Si₀.₅Ge₀.₅(100)-(2×1) with one H per dimer atom, etch step (*Ge)(*GeH)(*Si)SiH + H2O(g) → (*Ge)(*GeH)(*Si)Si(OH) + H2(g) (H2O replacing H), Si site with initial d(Si–H) = 1.49 Å, d(Si–Si) = 2.36 Å, d(Si–Ge) = 2.40, 2.45 Å, 1.22 nm² supercell by r2SCAN+rVV10 (remark: this method missed its lab check on barriers; one random arrangement of the alloy) => intrinsic barrier from the adsorbed state 1.57 eV, ETS − E_separated reactants 1.32 eV, reverse activation energy from the adsorbed products 2.00 eV, overall barrier height with desorption, max(Ej − Ei) for state j after state i 1.57 eV
clean Si(001)-2×1 with −3.0% in-plane biaxial strain, reaction SiH4(g) → SiH3* + H* (dissociative adsorption) at the two atoms of one dimer (bare Si and bare Si), surface cell area 2.22 nm² by RPBE//r2SCAN+rVV10 (remark: r2SCAN+rVV10 missed its lab check on barriers) => forward reaction barrier from the adsorbed state 0.35 eV, ETS − E(separated reactants) 0.37 eV, activation energy of the reverse reaction 1.96 eV
H-terminated Ge(111) (one H per surface Ge atom), etch step (*Ge)2GeF2 + HF(g) → (*Ge)GeF3 + *GeH (HF breaking the Ge-Ge back bond; once the site has reacted with 1 HF), 1.25 nm² supercell by RPBE//r2SCAN+rVV10 (remark: r2SCAN+rVV10 missed its lab check on barriers) => ΔE‡ relative to the adsorbed reactants 1.75 eV, energy of the transition state with respect to the infinitely separated reactants 1.58 eV, reverse barrier height 1.32 eV
low-density non-crystalline SiO₂, reaction Si-O + HF → Si-F + H-O of one molecule with one Si-O bond, reaction at the bond whose TS lies lowest of those examined by rev-vdW-DF2 on r2SCAN+rVV10 geometries (remark: barely checked against measurements; the glass is a bond-switching model; probably about 0.2 eV too low, to judge by coupled cluster on molecules; the attacked bond doesn't fully break) => Ea (from the molecule's lowest state next to the bond) 0.70 eV
β-Si₃N₄(0001) with surface group densities of 6.0 nm⁻² for NH₂ and 6.0 nm⁻² for NH, etch step (*N)2(*NH)SiBr + HF(g) → (*N)2(*NH)SiF + HBr(g) (HF replacing Br), 1.50 nm² supercell by r2SCAN+rVV10 (remark: this method missed its lab check on barriers) => ΔE‡ relative to the adsorbed reactants 1.50 eV, energy of the transition state with respect to the infinitely separated reactants 0.74 eV, reverse activation energy relative to the adsorbed products 1.72 eV
amorphous Al2O3 with 7.2 OH per nm², reaction O-H* + HfCp2Me2 → O-Hf(C5H5)Me2* + CpH (HfCp2Me2 = bis(cyclopentadienyl)dimethylhafnium), 1.11 nm² cell by ωB97M-V//r2SCAN+rVV10 (remark: r2SCAN+rVV10 missed its lab check on barriers; a lower path may exist; includes a surface proton's move; one patch of a glass that a learned potential made; the slab has a lower form) => transition-state energy relative to the adsorbed state 1.02 eV
W(110) clean surface, reaction EtSH → SEt* + H* (dissociative adsorption), surface cell area 1.13 nm² by r2SCAN+rVV10 (remark: this method missed its lab check on barriers) => forward reaction barrier from the adsorbed state 0.19 eV, ETS − E(separated reactants) -1.82 eV, activation energy of the reverse reaction 1.87 eV